At the PBEsol ΔSCF on r²SCAN+rVV10 geometries level, a C atom (bonded to 3 H and N; one of 2 alike) of intact adsorbed AlH3(NEtMe2) on α-cristobalite SiO2(101) with 4.9 single silanols per nm² (coverage 0.61 per nm²) (remark: not checked against measurements) shows a core-level C 1s binding-energy shift (relative to C bonded to 3 H and N in gaseous AlH3(NEtMe2)) of -0.36 eV.

At the PBEsol ΔSCF on r²SCAN+rVV10 geometries level, a C atom (bonded to 2 H, C and I) of intact adsorbed EtI on 0.5 ML O(3-fold hollow)/Mo(110)-(2×1) (surface coverage 0.89 nm⁻²) (remark: not checked against measurements) shows a core-level C 1s binding-energy shift (relative to C bonded to 2 H, C and I in gaseous EtI, after adding the adsorbate-free surface's work function) of -1.85 eV.

According to HSE06 ΔSCF on r²SCAN+rVV10 geometries, a C atom (in C5H9O2; bonded to 2 C and O) of reacted acetylacetone (enol) (turned into C5H9O2 (with H from the slab, on Si)) on Si(111), with one H on each top Si atom (coverage 0.87 per nm²) (remark: not checked against measurements; other products may be lower) has a core-level C 1s binding-energy shift (relative to C bonded to O and 2 C in gaseous Hacac, 1.31, 1.38 and 1.49 Å from its heavy neighbours) of -2.17 eV.

According to r²SCAN ΔSCF on r²SCAN+rVV10 geometries, a C atom (in C6H5CoO; bonded to O and Co, and to 3 Ru of the surface) of reacted CoCp(CO)2 (split into C6H5CoO (on Ru) and CO (on Ru)) on bare Ru(0001) (coverage 0.99 per nm²) (remark: not checked against measurements; other products may be lower) has a core-level C 1s binding-energy shift (relative to C bonded to O and Co in gaseous CoCp(CO)2, after adding the adsorbate-free surface's work function) of -2.57 eV, an initial-state part of the C 1s shift (relative to C bonded to O and Co in gaseous CoCp(CO)2, after adding the adsorbate-free surface's work function) of 0.72 eV and a final-state (screening) part of the C 1s shift (relative to C bonded to O and Co in gaseous CoCp(CO)2, after adding the adsorbate-free surface's work function) of -3.29 eV.